tetragonal InB₂N₂P in I4̄m2 by DFT-r2SCAN -> density 5.007 g/cm³, avg. NN distance r_NN 1.831 Å, lattice parameter a 3.061 Å, cell length c 13.83 Å, avg. NN distance at the In site (4 neighbors) 2.130 Å
tetragonal Ti₄ZrV₃Ge₄ in I4̄2m by HSE12s+SOC -> atomic volume 16 A^3/atom